First-principles data

Cu replacing Ni at the coincidence-site interface joining the (110) face of NiAl to a graphene bilayer, 1 solute atom/1.04 nm², supercell matching 9:20 surface cells, rotation θ = 30°, ε(graphene) = 0.8%, -1.2% / rev-vdW-DF2 (remark: not checked against measurements; an idealized interface, with no sites tried inside the graphene) / segregation energy from a substitutional site in bulk NiAl (negative if bound) (most stable site): -0.38 eV
Co on the Al site at the coincidence interface between NiAl(110) and Si-terminated 3C-SiC(111), substituting on the most compressed Al site, one solute atom per 1.16 nm², matched at 10:14 surface cells, rotated by 10.9°, SiC strained by 1.4% and -0.6% / r2SCAN (remark: not checked against measurements; an idealized interface, with no sites tried inside the SiC) / segregation energy from a substitutional site in bulk NiAl (negative if bound): -0.04 eV